Simulation summary

With r2SCAN+rVV10, we obtain for NbBr3F2 (I-4) a D_calc of 3.72 g/cm3 and a cohesive energy per atom of 4.09 eV atom⁻¹.

Calculations on Ni3PtH (Pm-3m) with r²SCAN yield a modulus of elasticity in shear of 87 GPa and a Young's modulus of elasticity of 231 GPa.